Simulation summary

formula, symmetry, system, functional, result
CuRuO3F, P-1, -, r2SCAN+U, volume 11.7 Å³ per atom
Na4ZnO3, Cc, -, DFT (r2SCAN), hole mass (along b) 5.7 m_e; hole mass (at 17° from the normal to the bc plane) 6.2 m_e
Rb2MgHf2O6, R-3, -, DFT (r2SCAN), formation energy -3.02 eV per atom
LiTl2AuTe2, Ibam, -, r2SCAN+rVV10, mean Bader charge (Li) 0.88 e; mean Bader charge (Tl) 0.43 e; mean Bader charge (Au) -0.26 e; mean Bader charge (Te) -0.74 e
Zn2InO2(PO4), C2/c, -, r2SCAN+SOC, r2SCAN gap with the coupling 2.80 eV
Ta2VB6, P6/mmm, -, DFT (r2SCAN), plasma frequency 6.14 eV; rms Fermi velocity 6.60 ×10⁵ m/s; resistivity times mean free path 9.53 ×10⁻¹⁶ Ω m²; lowest plasma frequency 5.71 eV; highest plasma frequency 6.34 eV; resistivity times mean free path along best axis 8.91 ×10⁻¹⁶ Ω m²
TiMn, Pm-3m, -, DFT (r2SCAN), states at the Fermi level per eV per atom of its element (Ti 3d) 0.62; states at the Fermi level per eV per atom of its element (Mn 3d) 0.84
AuAsO4, Cc, -, hybrid DFT (HSE06), calculated band gap 3.55 eV
BaYBr5, C2/c, -, hybrid DFT (HSE06), calculated least direct gap 4.63 eV; calculated band gap with spin-orbit coupling 4.55 eV
TlFeC3O4N, P213, 57Fe Mössbauer spectrum, DFT (r2SCAN), isomer shift against α-iron (Fe) -0.35 mm/s; quadrupole splitting (Fe) 0.22 mm/s; field gradient Vzz (Fe) 1.31 ×10²¹ V/m²; field gradient's asymmetry (Fe) 0.00
KFeTiS3, Cmcm, -, DFT (r2SCAN), hole mass (along c) 0.43 m_e; hole mass (along a) 8.4 m_e
Ga2AlN3, Imm2, -, DFT (r2SCAN), mean Bader basin volume (Ga) 9.2 Å³; mean Bader basin volume (Al) 3.8 Å³; mean Bader basin volume (N) 14.7 Å³
CaHfNbIr2, I-4m2, -, DFT (r2SCAN), calculated band gap 0.00 eV
Ca3AgGa3Sn2, P-62m, -, DFT (r2SCAN), resistivity times mean free path along worst axis 37.5 ×10⁻¹⁶ Ω m²
Rh5GaAl4, P4/mmm, -, DFT (r2SCAN), colour CIELAB (L*) 72; colour CIELAB (a*) 3; colour CIELAB (b*) 0.00; colour CIELAB (C*) 3
SrAl2Te4, I4/m, -, r2SCAN+rVV10, distance to the next valence band 0.09 eV